First-principles data

r2SCAN meta-GGA gives CoNi2Sc4 [R-3m] a magnetic moment per atom of 0.0 μB/atom.
r2SCAN+rVV10 predicts that Mg3Ta6O11 [P-3m1] has a magnetic moment per atom of 0.0 μB/atom.
r2SCAN meta-GGA predicts that CN2Ti3 [C2/m] has a magnetic moment per atom of 0.0 μB/atom.
HSEsol predicts that As4Ba3Ga2 [Pnma] has a magnetic moment per atom of 0.0 μB/atom.
r2SCAN meta-GGA predicts that CIn2Te [I-42d] has a magnetic moment per atom of 0.0 μB/atom.
r2SCAN+rVV10 gives BaLi2S4Si [I-42m] a magnetic moment per atom of 0.0 μB/atom.
r2SCAN+rVV10 predicts that AsSb2Se2 [C2/m] has a magnetic moment per atom of 0.0 μB/atom.
r2SCAN meta-GGA gives BNdPt2 [P6222] (remark: 4f moments left out) a magnetic moment per atom of 0.0 μB/atom.